According to r2SCAN+rVV10 with spin–orbit coupling, an adatom of Sb on free-standing monolayer 1T-SnSe2 (remark: a shallow level, mostly set by the cell's size; depends on the cell's size; such values missed their lab check) has a trap level E_t − E_v (+/0) of 0.74 eV, a trap depth E_c − E_t (+/0) of 0.34 eV and a Fermi-level position of the +1/0 charge-state transition, with the vacuum level as zero of -5.56 eV.
At the r2SCAN on r2SCAN+rVV10 geometries level, a Cl atom (in Cl3Hf; bonded to Hf) of the adsorbed product of the step HfCl4 → HfCl3* + Cl* on W(110) (clean surface) (coverage 0.88 per nm²) (remark: the product may have lower forms; a charge-transfer final state, so the main line may lie higher) shows a q_Bader(Cl) with the core hole (hole charge included) of 0.03 e and a Bader electrons gained by the adsorbate upon core-hole creation (overestimates the charge transfer) of 0.74.
At the RPBE//rev-vdW-DF2 level, MoBr4* + Zn* → MoBr3* + ZnBr* on Mo(110) predosed to 14.3 Zn per nm² (1.12 nm² cell) (remark: the barrier may be too low, as DFT didn't follow the whole path; DFT didn't follow the whole path) shows an activation energy E_a (reference: reactants adsorbed separately) of 0.32 eV.
At the PBEsol ΔSCF on r2SCAN+rVV10 geometries level, a Cl atom (in ClSi; bonded to Si) of reacted SiCl2 (split into ClSi (on Rh) and Cl (on Rh)) on bare Rh(111) (coverage 1.01 per nm²) (remark: its lab check passed, but had no case like this; other products may be lower) shows a binding energy of the Cl 2p3/2 photoemission line (zero at the Fermi level, calibrated using one measured line) of 198.99 eV.